Calculated properties

With DFT-PBEsol, we obtain for ordered Si0.5Ge0.5 (Pmma, orthorhombic) an energy of formation of 0.02 eV per atom.

Calculations on Ga2AlBN4 (Cm) (at 1.5 GPa) with rVV10 yield a mean electron mass of 0.29 electron masses.